Task: estimate the HSE06 result for Na2TaBiO6 (space group R3, #146) (-1.6% isotropic strain within the (0001) plane).
Answer: theoretical smallest direct gap 3.214 eV

Q: What does PET-OMat-S (machine-learned potential) give for Y2Cu2Sn (space group Cmmm)?
A: The shear modulus (Hill average) is 33.55 GPa, the Young's modulus (Hill average) is 87.49 GPa, the Poisson's ratio (Hill average) is 0.304, the longitudinal speed of sound in a polycrystal is 4.237 km/s, the transverse speed of sound in a polycrystal is 2.248 km/s and the elastic Debye temperature is 270.3 K.

Q: What does PBEsol+DMFT give for YRh2B2C (space group I4/mmm, #139)?
A: The largest lasting moment of a d shell in the paramagnet is 0.054 μB, the largest instantaneous moment of a d shell is 1.227 μB and the mass enhancement of the quasiparticles is 1.060.

Task: estimate the LDA result for Na2SrPbBr6 (space group R3, #146).
Answer: volume 30.9 Å³/atom